reactant complex of the gas-phase protolysis Ni(dmap)2 + N2H4 → Ni(NH2NH)(dmap) + Hdmap, singlet; Hdmap: 1-dimethylamino-2-propanol, dmap: 1-dimethylamino-2-propoxide by ωB97X-D3(BJ) -> H-O distance (bond that the reaction forms) 2.00 Å, H-O Mayer bond order (bond that the reaction forms) 0.08
Si(OCH$_3$)$_4$ + CH$_3$SH → Si(OCH$_3$)$_3$(SCH$_3$) + CH$_3$OH TS (protolysis, gas phase), singlet path by ωB97X-D3(BJ) -> H-O distance (forming bond) 1.08 Å, H-O Mayer bond order (forming bond) 0.59
transition state of the gas-phase silylation Rh(hfac)(CO)2 + SiH2Cl2 → Rh(SiHCl2)(CO)2 + Hhfac, singlet path, step 2 of 2; Hhfac: hexafluoroacetylacetone (enol), hfac: hexafluoroacetylacetonate by ωB97X-D3(BJ) -> H-O distance (bond that the reaction forms) 1.77 Å, H-O Mayer bond order (bond that the reaction forms) 0.06
the transition state of the gas-phase protolysis Si(OCH3)3(OH) + H2O → Si(OCH3)2(OH)2 + CH3OH, singlet path by ωB97X-D3(BJ) -> H-O distance (forming bond) 1.13 Å, H-O Mayer bond order (forming bond) 0.56